First-principles data

DFT (r2SCAN) gives Y2NiPt3Al2 (P3m1) a ΔE_f of -1.09 eV atom⁻¹.
DFT (r2SCAN) gives BaMg2GeSi (I4mm) a small-sphere absorption in water over the 400–700 nm range of 11 μm²/μm³ and a small-sphere absorption in water over the 700–1350 nm range of 3.0 μm²/μm³.
hybrid DFT (HSE06) predicts that PbRb2TeS (P2_1/m) has a computed E_g^dir of 1.94 eV, a computed band gap including spin-orbit coupling of 1.46 eV and a computed lowest direct bandgap including spin-orbit interaction of 1.69 eV.
r2SCAN+rVV10 predicts that the calcium lanthanum yttrium telluride CaLa4Y3Te8 (R-3m) has an average net Bader charge per Ca atom of 1.40 e, an average net Bader charge per La atom of 1.45 e, an average net Bader charge per Y atom of 1.68 e and an average net Bader charge per Te atom of -1.53 e.
DFT (r2SCAN) gives Rh2IrPt9 (P4/mmm) a free-carrier plasma frequency of 6.80 eV, an rms electron group velocity at E_F of 4.00 ×10⁵ m/s, a resistivity–mean free path product (ρλ) of 4.86 ×10⁻¹⁶ Ω m², a ħω_p,min of 6.67 eV, a highest plasma frequency ω_p in any direction of 6.86 eV and a product of bulk resistivity and mean free path (ρ_0λ) along the optimal axis of 4.71 ×10⁻¹⁶ Ω m².
r2SCAN+rVV10 predicts that CsTi3Bi5 (P6/mmm) has an electronic density of states at the Fermi level N(E_F) of 0.51 per eV per atom.
r2SCAN+rVV10 gives the lanthanum yttrium scandium selenide La2YScSe6 (P2_1/c) an electron density-of-states effective mass of 1.8 m_0, a conduction-band effective DOS at room temperature of 5.9e+19 cm^-3, an energy distance from the lowest conduction band to the next of 0.00 eV, a hole effective mass m_h* of 0.50 m_0, a density of states effective mass of holes of 0.62 m_0 and a hole effective density of states (Nv) at room temperature of 1.2e+19 cm^-3.
r2SCAN+rVV10 predicts that the bismuth tin sulfide BiSn4S7 (Cm) has a cell volume per atom of 24.3 Å^3/atom.
DFT (r2SCAN) predicts that the yttrium nickel arsenide Y5Ni2As (I4/mcm) has an yttrium 4d occupation number per atom of 2.1, an occupied Y 4d band center relative to the Fermi level of -1.78 eV, a nickel 3d occupation number per atom of 8.8, an occupied Ni 3d band center relative to the Fermi level of -1.97 eV, an arsenic 4s occupation number per atom of 1.6 and an occupied As 4s band center relative to the Fermi level of -11.16 eV.
DFT (r2SCAN) gives Ba3In8Ga3 (C2/m) a closest In–Ga contact distance of 2.78 Å, a smallest indium–indium separation d_min of 2.99 Å and a closest Ba–In contact distance of 3.52 Å.
DFT (r2SCAN) predicts that intermetallic Ni5RuAl6 (Cmmm) has a ρλ along the worst axis of 12.0 ×10⁻¹⁶ Ω m².
r2SCAN+rVV10 predicts that RbAcSnSe3 (P21/m) has an electric field gradient V_zz at Sn of -11.8 ×10²¹ V/m² and an asymmetry parameter of the electric field gradient at Sn of 0.09.
hybrid DFT (HSE06) predicts that the sodium calcium technetium oxide NaCa2TcO5 (Immm) has a computed energy band gap of 0.00 eV.
DFT (r2SCAN) gives the potassium cobalt sulfide KCo5S8 (C2/m) a computed E_g^dir of 0.82 eV.
DFT (r2SCAN) predicts that intermetallic ScMn4Ga8 (I4/mmm) has a 3d-projected local density of states at the Fermi level per eV per scandium atom of 0.57, a 3d-projected local density of states at the Fermi level per eV per manganese atom of 0.88, a 4s-projected local density of states at the Fermi level per eV per gallium atom of 0.031 and a 4p-projected local density of states at the Fermi level per eV per gallium atom of 0.17.
DFT (r2SCAN) gives the bismuth gallium hafnium oxide BiGaHfO5 (C2/c) a mass per unit volume of 8.21 g/cm³.
r2SCAN+rVV10 gives the yttrium selenide Y3Se4 (C2/m) an average net Bader charge per Y atom of 1.86 e and an average net Bader charge per Se atom of -1.39 e.
r2SCAN+U gives NaZnFe2(PO4)3 (P212121) a ΔE_f of -2.26 eV atom⁻¹.
r2SCAN+SOC gives the barium gallium oxide BaGa2O4 (Cc) a valence-band spin splitting of 0.00 meV, a linear-in-k valence-band spin-splitting parameter of 0.05 eV Å and a conduction-band spin splitting of 0.00 meV.
DFT (r2SCAN) predicts that LaYRh2In4 (Amm2) has a wavelength of the reflectance dip of 550 nm and a reflectivity at the dip wavelength of 47 %.
DFT (r2SCAN) predicts that the calcium copper platinum oxide Ca7CuPt2O12 (C2) has an average net Bader charge per Ca atom of 1.58 e, an average net Bader charge per Cu atom of 1.06 e, an average net Bader charge per Pt atom of 1.45 e and an average net Bader charge per O atom of -1.25 e.
DFT (r2SCAN) predicts that ZnBaOSe (Cmcm) has a G-modulus of 35.3 GPa, a Young's modulus of 88.1 GPa, a Poisson coefficient of 0.25, a mass per unit volume of 5.91 g/cm³, a K of 58.3 GPa and an elastic anisotropy (universal index) of 0.66.
r2SCAN+rVV10 gives LiBa3N (P63/mmc) a barium 5p occupation number per atom of 6.0, an occupied Ba 5p band center relative to the Fermi level of -14.18 eV, a nitrogen 2p occupation number per atom of 4.7 and an occupied N 2p band center relative to the Fermi level of -2.25 eV.
DFT (r2SCAN) predicts that Ca3Ag (Cmcm) has a closest Ca–Ag contact distance of 3.12 Å.
r2SCAN+rVV10 predicts that ordered Cs0.5Rb0.5PbAs (P3m1) has a m* of holes parallel to the (001) plane of 0.55 m_0 and an effective mass of holes in the c direction of 0.34 m_0.
r2SCAN+rVV10 gives YI2Cl (C2/m) an effective mass of electrons in the layer plane of 1.3 m_0, an electron density-of-states effective mass of 2.9 m_0, a conduction-band effective DOS at room temperature of 1.3e+20 cm^-3, an energy distance from the lowest conduction band to the next of 0.04 eV, a hole effective mass m_h* of 1.2 m_0 and a m_h* (∥ layers) of 1.4 m_0.
DFT (r2SCAN) gives intermetallic In2Sn (Fm-3m) a tin 5p occupation number per atom of 2.7 and an occupied Sn 5p band center relative to the Fermi level of -3.34 eV.
r2SCAN+SOC predicts that the sodium lutetium selenide NaLuSe2 (R-3m) has a spin-orbit split-off energy of 0.43 eV, a valence-band spin splitting of 0.00 meV, a linear-in-k valence-band spin-splitting parameter of 0.00 eV Å, a conduction-band spin splitting of 0.00 meV and a spin-splitting strength α in the conduction band of 0.00 eV Å.
DFT (r2SCAN) predicts that intermetallic Cr3NiIr4 (I4/mmm) has a DOS at E_F with SOC of 0.97 per eV per atom and a cohesive energy with SOC of 5.27 eV atom⁻¹.
DFT (r2SCAN) gives ordered NbCuGe0.5Si0.5 (P4mm) a single-crystal elastic constant C11 of 282 GPa, a single-crystal elastic constant C12 of 158 GPa, a single-crystal elastic constant C13 of 121 GPa, a single-crystal elastic constant C33 of 308 GPa, a single-crystal elastic constant C44 of 92.0 GPa and a single-crystal elastic constant C66 of 156 GPa.
DFT (r2SCAN) predicts that Cs4Au3Tl (Pmm2) has a bare conduction-electron plasma energy E_p of 1.94 eV, a smallest principal value of unscreened ħω_p of 0.47 eV, a lowest plasmon energy ħω_pl of 1.19 eV, a width Δ(ħω) of the transparency band above the plasmon of 0.00 eV, a solar-weighted absorptance of an optically thick sample of 71 % and a VLT (10 nm film) of 57 %.
hybrid DFT (HSE06) gives NiBe2Yb2Si2O10 (P2_1/c) a computed energy band gap of 3.72 eV.